Computed values

At the PET-MAD corrected by r2SCAN, by classical dynamics level, rhombohedral Ra5Cl2F8 [R3m, rhombohedral] (element: F, temperature: 800, vacancies: 0) shows a base-10 logarithm of the fluorine tracer diffusion coefficient (or its upper limit) in the pristine crystal at 800 K from molecular dynamics using a DFT-corrected interatomic potential of -5.49 cm²/s, a base-10 logarithm of the partial ionic conductivity of fluorine at 800 K with no defects introduced (value or upper bound) of -0.57 log₁₀ of S/cm and an Arrhenius barrier E_act for F diffusion in the ideal crystal, by MD with a DFT-corrected force field of 0.30 eV.
At the PET-MAD corrected by r2SCAN, by classical dynamics level, monoclinic Pb3Ba2CsF11 [Cm, monoclinic] (element: F, temperature: 800, vacancies: 0) shows a base-10 logarithm of the fluorine tracer diffusion coefficient (or its upper limit) in the pristine crystal at 800 K from molecular dynamics using a DFT-corrected interatomic potential of -5.05 cm²/s, a base-10 logarithm of the partial ionic conductivity of fluorine at 800 K with no defects introduced (value or upper bound) of -0.11 log₁₀ of S/cm and an Arrhenius barrier E_act for F diffusion in the ideal crystal, by MD with a DFT-corrected force field of 0.36 eV.
At the PET-MAD corrected by r2SCAN, by classical dynamics level, monoclinic Pb5CsF11 [Cm, monoclinic] (element: F, temperature: 800, vacancies: 0) shows a base-10 logarithm of the fluorine tracer diffusion coefficient (or its upper limit) in the pristine crystal at 800 K from molecular dynamics using a DFT-corrected interatomic potential of -4.63 cm²/s and a base-10 logarithm of the partial ionic conductivity of fluorine at 800 K with no defects introduced (value or upper bound) of 0.46 log₁₀ of S/cm.
At the PET-MAD corrected by r2SCAN, by classical dynamics level, Bi2ZnF8 [C2/m] (remark: an upper limit) shows a base-10 logarithm of the fluorine tracer diffusion coefficient (or its upper limit) in the pristine crystal at 800 K from molecular dynamics using a DFT-corrected interatomic potential of -8.62 cm²/s and a base-10 logarithm of the partial ionic conductivity of fluorine at 800 K with no defects introduced (value or upper bound) of -3.57 log₁₀ of S/cm.